DFT results

V6MnCo [#65], at 7.5 GPa by HSE06 → volume 11.7 Å³ per atom